According to r²SCAN+rVV10, LaRhAl6 [P4/mmm] has a density of 4.37 g/cm³, an energy above competing phases of 24 meV/atom, a cohesive energy of 4.64 eV/atom and a states at Fermi level of 0.28 per eV per atom.